First-principles data

## rhombohedral BiGeSe3 (No. 148)
LDA results
volume per atom: 25.9 Å^3/atom

## C2ClNO (P-1), at 0.5 GPa
PET-OMAD-S+D3(BJ) (machine-learned potential) results
volume per atom: 16.0 Å^3/atom